r2SCAN run on rhombohedral HgZnO2 (space group R-3m) finished: net magnetic moment μ = 0.00 μB/atom
HSE06 run on trigonal NiAsO3 (space group P-31m) finished: net magnetic moment μ = 0.00 μB/atom
r2SCAN+rVV10 run on monoclinic In2GeBi2 (space group C2/m) finished: net magnetic moment μ = 0.00 μB/atom
r2SCAN run on UZr3Tc4 (space group Pmmm) finished: net magnetic moment μ = 0.00 μB/atom
r2SCAN run on monoclinic Ti3O5 (space group C2/m) finished: net magnetic moment μ = 0.00 μB/atom
r2SCAN+rVV10 run on smithsonite (ZnCO3) (space group R-3c) finished: net magnetic moment μ = 0.00 μB/atom
r2SCAN run on monoclinic Bi2WO6 (space group C2/m) finished: net magnetic moment μ = 0.00 μB/atom
r2SCAN+rVV10 run on tetragonal KCuZnTe2 (space group I-4m2) finished: net magnetic moment μ = 0.00 μB/atom
r2SCAN+rVV10 run on monoclinic Mg2Sn2AsP3 (space group C2) finished: net magnetic moment μ = 0.00 μB/atom
r2SCAN run on FeAl (space group Pm-3m), no spin finished: net magnetic moment μ = 0.00 μB/atom
r2SCAN run on tetragonal Ni3Zn (space group I4/mmm) finished: net magnetic moment μ = 0.39 μB/atom
r2SCAN run on orthorhombic Pd2SnGe (space group Pbcm) finished: net magnetic moment μ = 0.00 μB/atom